Computed values

1. Ti8Fe3CoIn4 in P1: HSE06 (remark: doubtful: it includes the strain energy of another functional's geometry) enthalpy of mixing ΔH_mix from the C2/m end members Ti2CoIn and Ti2FeIn 14.68 meV/atom